- α-In2Se3-type monolayer of In2S3 at the transition state of uniform reversal with its dipole opposite to the polar form's, the polar form is taken with its fourfold metal below and sixfold above, in an applied vertical field D/ε0, positive upward, atoms held fixed: r²SCAN+rVV10 (remark: not checked against measurements) energy relative to its polar form at 2 V/nm -16.88 meV per 5-atom cell